crystal & system & functional & remark & (+2/+1) charge transition level above the VBM of amorphous La2O3 [eV] \\
\hline
missing O atom with F added, near the boundary of amorphous La2O3 on amorphous SiO2 & in the amorphous La2O3, 1.8 Å away from interface 1 & TASK & one site in one model; a metastable level in HSE06; the glass itself may hold the carrier; includes a wider rearrangement of the stack; the same calculation in HSE06 missed its lab check & 0.41 \\